Simulation summary

When Y2InGaSe6 (space group P-6m2) is calculated with MACE-MPA-0+D3(BJ) (machine-learned potential), the bulk modulus K is 61 GPa.